bare W(110) surface, ordered monolayer of the carboxylic acid C11H5F17O2 (R-COOH → RCOO* + ½ H2, R = 1H,1H,2H,2H-perfluorodecyl), 2.83 molecules/nm², 1 per cell / optB88-vdW on rev-vdW-DF2 geometries (remark: not checked against measurements) / energy change per molecule on reaction of the gas with the uncoated surface (negative if energy is released) -3.32 eV
bare anatase TiO2(101), ordered monolayer of the sulfonic acid C4H10O3S (R-SO3H → RSO3* + H*, R = butyl, H* on a surface anion), 3.45 molecules per nm², 2 per cell / optB88-vdW on rev-vdW-DF2 geometries (remark: not checked against measurements) / energy change per molecule on reaction of the gas with the uncoated surface (negative if energy is released) -2.31 eV